## 4H-silicon carbide, Be_Si-P_Si associate, 4H polytype, charge 0, spin 1/2, on the hexagonal site of Si and the quasi-cubic site of Si, about C1 symmetry, nucleus: C with 4 Si at 1.89 to 1.90 Å, 2.96 Å from the atom with the most spin
r²SCAN on HSE06 geometries results
remark: in a test radical the isotropic part was over 25% off the all-electron value
¹³C Fermi contact term a: 16.4 MHz
¹³C anisotropic hyperfine parameter b (A∥ = a + 2b): 7.28 MHz